r2SCAN+D4 predicts that ordered Ga₀.₂In₀.₆Al₀.₂N (No. 160) (-1.5% uniaxial strain along [11-20]) has a volume of 13 A^3/atom. HSE06 hybrid DFT predicts that Pt₂Pb₅ (No. 166) has a bulk modulus K of 67 GPa. rVV10 gives C4I4S3 (P-1) a volume of 26 A^3/atom. HISS predicts that C₁₈H₁₂N₂S₂ (No. 2) has a calculated energy gap of 1.0 eV.